Ra2BaLaPd4 in P21/m by DFT-r2SCAN => K0 31 GPa
monoclinic Zn6HgO7 in P2_1, #4 by r2SCAN+rVV10 => K0 137 GPa
cubic Zn4Sr4Ge19 in I-43m, #217 by DFT-r2SCAN => K0 64 GPa
orthorhombic Ca2Al2O5 (dicalcium aluminate) in Pbam, #55 by DFT-r2SCAN => K0 151 GPa